DFT results

formula, case, method, remark, energy of the unreacted molecule adjacent to the bond vs. the isolated molecule and guest-free glass [eV]
BPSG oxide with atomic ratios B/Si = 3/14 and P/Si = 2/14 (simulation cell Si28B6P4O75), "reaction B-O + HCl → B-Cl + H-O of one molecule with one B-O bond, at a representative 1.35 Å B–O bond, attacked B coordinated by 3 O, leaving O by 1 B and 1 Si, B–O–Si angle 142°", r²SCAN+rVV10, not checked against measurements; the glass is a bond-switching model, -0.19
amorphous SiC:H dielectric whose H atomic fraction is 42% (represented by Si40C44H60), "reaction Si-H + H2 → Si-H + H2 of one molecule with one Si-H bond, scissile bond 1.5 Å, one site picked for low product energy, Si reaction center bound to 1 H and 3 C, departing H bound to 1 Si", r²SCAN on r²SCAN+rVV10 geometries, not checked against measurements; the glass is a bond-switching model, 0.01
non-crystalline InGaZnO4, "reaction Ga-O + H2 → Ga-H + H-O of one molecule with one Ga-O bond, single site picked for low TS energy, d(Ga–O) = 1.89 Å, attacked Ga coordination 5 O, leaving O coordination 2 Ga + 1 Zn, angles to the bond at that O = 96°, 149°", PBE0-D3(BJ) on r²SCAN+rVV10 geometries, not checked against measurements; a learned potential made the glass; other bonds change too; the search is unsure in glasses with a metal, 0.80
a-SiCN:H with 39 at.% H (modeled as Si36N22C28H54), "reaction Si-H + HF → Si-F + H2 of one molecule with one Si-H bond, at one 1.5 Å bond picked for a low product, with the attacked Si bonded to 1 H, 2 N and 1 C, and the leaving H to 1 Si", r²SCAN+rVV10, not checked against measurements; the glass is a bond-switching model, -0.41
non-crystalline Hf2Si2O5N2, "reaction Si-N + NH3 → Si-NH2 + H-N of one molecule with one Si-N bond, one typical 1.7 Å Si–N bond, bonded neighbours: 2 O and 2 N for the target Si, 3 Si for the outgoing N, whose back-bonds lie at 122° and 123° to the bond", PBE0-D3(BJ) on r²SCAN+rVV10 geometries, not checked against measurements; a learned potential made the glass; other bonds change too; the search is unsure in glasses with a metal, -1.64
non-crystalline GeS2, "reaction Ge-S + H2O → Ge-OH + H-S of one molecule with one Ge-S bond, breaking one 2.15 Å bond, chosen for its low saddle-point energy, between an attacked Ge with 3 S ligands and a leaving S linking 2 Ge at an angle of 105°", r²SCAN+rVV10, not checked against measurements; a learned potential made the glass, -1.44
carbon-doped oxide (SiCOH) with two CH3 for every three Si (amorphous Si27C18O45H54 model), "reaction Si-CH3 + H2 → Si-H + CH4 of one molecule with one Si-CH3 bond, at one 1.83 Å Si–C linkage selected for a low-energy saddle point, target Si bonded to 3 O and 1 C, leaving C to 3 H and 1 Si, with Si–C–X angles of 110°, 111° and 113°", PBE0-D3(BJ) on r²SCAN+rVV10 geometries, not checked against measurements; the glass is a bond-switching model, -0.06
amorphous SiOₓ with x = 1.75 (modelled as Si40O70), "reaction Si-Si + HF → Si-F + H-Si of one molecule with one Si-Si bond, at one 2.35 Å bond picked for a low product, with the attacked Si bonded to 3 O and 1 Si, and the leaving Si to 3 O and 1 Si at angles of 106°, 111° and 113° to the bond", r²SCAN+rVV10, not checked against measurements; the glass is a bond-switching model, -0.51
hydrogen-free silicon oxycarbide glass with 9 atomic percent carbon (simulated as Si42C10O64), "reaction Si-O + HCl → Si-Cl + H-O of one molecule with one Si-O bond, at one 1.68 Å bond selected for a low product energy, attacked Si coordinated by 3 O and 1 C, leaving O by 2 Si, Si–O–Si angle 125°", rev-vdW-DF2 on r²SCAN+rVV10 geometries, not checked against measurements; the glass is a bond-switching model, -0.47
non-crystalline Al2SiO5, "reaction Si-O + HF → Si-F + H-O of one molecule with one Si-O bond, attack at the Si of one SiO4 unit, 1.63 Å bond taken as typical, leaving O shared by 2 Si with a bridging angle of 170°", PBE0-D3(BJ) on r²SCAN+rVV10 geometries, not checked against measurements; a learned potential made the glass; other bonds change too; the search is unsure in glasses with a metal, -0.27
"a-SiO2 (normal density, bond-switching model)", "reaction Si-O + HF → Si-F + H-O of one molecule with one Si-O bond, breaking one 1.64 Å bond, chosen for its low saddle-point energy, between an attacked Si with 4 O ligands and a leaving O linking 2 Si at an angle of 129°", PBE0-D3(BJ) on r²SCAN+rVV10 geometries, not checked against measurements; the glass is a bond-switching model, -0.49
amorphous SiBCN with 8% H (modelled as Si28B24N54C8H10), "reaction Si-N + HF → Si-F + H-N of one molecule with one Si-N bond, at one 1.8 Å bond picked for a low transition state, with the attacked Si bonded to 3 N and 1 C, and the leaving N to 3 Si at angles of 100° and 107° to the bond", PBE0-D3(BJ) on r²SCAN+rVV10 geometries, not checked against measurements; the glass is a bond-switching model; this glass's gap and easiest reactions may be those of defects, -0.82